First-principles data

Q: What does HSE06 give for interstitial H (charge 0; as H on metal; nearest metals Zn at 1.7 Å, Zn at 1.8 Å, Zn at 2.5 Å, Zn at 3.1 Å and In at 3.3 Å) in amorphous indium zinc oxide with an atomic In:Zn ratio of 1:2 (remark: not checked against measurements; a learned potential made the glass; the structure isn't a minimum in HSE06)?
A: The E(q) − ½[E(q−1) + E(q+1)], positive when this form is never stable, hydride only at -1 is 2.58 eV.